DFT results

Crystal; Symmetry; Case; Functional; Remark; Electron band mass [m₀]
C8H8OSe2; P-1; at 0.5 GPa; rVV10; doubtful: the cell isn't fully relaxed; 3.49